Computed values

r2SCAN run on (101)-oriented La3Mg3Ni2Au surface in Pnma, #62, spin polarization neglected finished: surface energy per unit area = 0.93 J m⁻²